According to r²SCAN+rVV10, a 3-atom Ni cluster on a free monolayer of MoS2, with one top S in 16 missing (lowest form found, unreacted with the surface) (remark: this method missed its lab check) has an energy per atom relative to the bulk metal of 1.02 eV and a binding energy per atom relative to free atoms (positive = bound) of 3.83 eV.
At the HSE06 on r²SCAN+rVV10 geometries level, Fe-doped antipolar orthorhombic Pbca ZrO₂ with 6.25% Fe on the cation sites and 1.56% charge-compensating O vacancies on the O sites (zero pressure, one Zr₃₀Fe₂O₆₃ SQS) (remark: not checked against measurements) shows a highest occupied level relative to that of the polar Pca2_1 phase, aligned at the anions of -0.08 eV and an anion-aligned conduction band edge, with the polar Pca21 phase's conduction band edge as zero of -0.30 eV.